LaIn [#63]
functional: r2SCAN
5d-projected electron count per La site in the occupied bands: 1.9
La 5d-band center vs. E_F (occupied states): -1.40 eV
4f-projected electron count per La site in the occupied bands: 0.1
La 4f-band center vs. E_F (occupied states): -0.89 eV
5s-projected electron count per In site in the occupied bands: 1.1
In 5s-band center vs. E_F (occupied states): -5.31 eV

FrAgF₆ [#166]
functional: r2SCAN
4d-projected electron count per Ag site in the occupied bands: 8.3
band center ε_4d − E_VBM of occupied Ag states: -5.10 eV
2p-projected electron count per F site in the occupied bands: 5.5
band center ε_2p − E_VBM of occupied F states: -1.19 eV

AuCu3-type YbSn₃
functional: r2SCAN
5p-projected electron count per Sn site in the occupied bands: 2.4
Sn 5p-band center vs. E_F (occupied states): -3.14 eV

BaCaPt₂ [#187]
functional: r2SCAN
5p-projected electron count per Ba site in the occupied bands: 6.0
Ba 5p-band center vs. E_F (occupied states): -13.41 eV
5d-projected electron count per Pt site in the occupied bands: 9.4
Pt 5d-band center vs. E_F (occupied states): -2.83 eV